DFT results

monoclinic hafnium nickel germanide Hf4NiGe4 (C2/m), W_Hf center (14-fold site), sublattice concentration 1/12 by HISS → density of states N(E) averaged over approximately EF ± 0.4 eV 0.310 states/eV per atom
monoclinic sodium indium rhodium oxide Na2InRhO4 (P2/m), Ca_Na center (site 1 of 2), sublattice concentration 1/8 by Hartree-Fock → net spin magnetic moment per cell 1 μB, maximum atom-resolved spin moment 0.838 μB